RPBE run on Cl substituting for Si at the (112)[1-10] symmetric tilt grain boundary in C11b MoSi2, one solute atom per 0.82 nm² (remark: not checked against measurements) finished: min E_seg vs. substitutional solute in bulk MoSi2 (E_seg < 0: segregation favored) = -1.04 eV